When tetragonal MnCo5Ga2 [I4/mmm] (biaxially strained by +2% in the (110) plane) is calculated with DFT-LDA, the magnetization M is 1.07 Bohr magnetons per atom.
We ran DFT (PBEsol) on hexagonal Mn4CuGaC2 [P-6m2] and found that its magnetization M is 0.98 Bohr magnetons per atom.